Calculated properties

Formula, Symmetry, Functional, Energy of mixing from Sn2Ge5Si and Sn2Ge5C in the Cm structure [meV/atom]
Sn4Ge10SiC, P1, DFT-PBEsol, 9.427